DFT results

monolayer SnSe (SnS type) (at -1% biaxial strain, uniform polarization reversal at fixed lattice, s is the path length over all atoms) was studied in r²SCAN+rVV10 (remark: not checked against measurements), where its metal polar displacement (armchair, s = 0.09 Å) equals 0.27 Å, its metal polar displacement (armchair, s = 0.17 Å) equals 0.21 Å, its metal polar displacement (armchair, s = 0.27 Å) equals 0.12 Å, its metal polar displacement (armchair, s = 0.37 Å) equals 0.05 Å and its metal polar displacement (armchair, s = 0.45 Å) equals 0.00 Å.

Within r²SCAN+rVV10, 1L-SnS (SnS-type) (at -4% biaxial strain, uniform polarization reversal at fixed lattice, s is the path length over all atoms) (remark: not checked against measurements) is found to have a metal polar displacement (armchair, s = 0.09 Å) of 0.25 Å, a metal polar displacement (armchair, s = 0.22 Å) of 0.16 Å, a metal polar displacement (armchair, s = 0.33 Å) of 0.07 Å, a metal polar displacement (armchair, s = 0.39 Å) of 0.03 Å and a metal polar displacement (armchair, s = 0.47 Å) of 0.00 Å.